DFT results

We ran harmonic transition-state theory on rev-vdW-DF2 on the surface reaction CH3CH(CH3)OH* → CH3CH(CH2)OH* + H* on the (111) face of rhodium at an initial methylcyclopentadienyl (MeCp) coverage of 1.9 nm⁻² (1.57 nm² cell) (remark: this method missed its lab check on clean surfaces' barriers; any barrier to entering the layer is left out; may be too fast, as any rise to the separated fragments isn't counted) and found that its log₁₀ of the reaction probability per gas-surface collision at 300 °C, without blocking by the layer is -3.5.
When HI* → H* + I* on CH3-precovered Ru(0001) (6.9 CH3/nm²) (1.02 nm² cell) is calculated with harmonic transition-state theory on r2SCAN+rVV10//rev-vdW-DF2 (remark: the same calculation in rev-vdW-DF2 missed its lab check on clean surfaces' barriers; the saddle has no imaginary mode on a rigid slab; any barrier to entering the layer is left out; the saddle is mainly another motion than the bond's breaking), the log₁₀ of the reaction probability per gas-surface collision at 300 °C, without blocking by the layer is -3.0.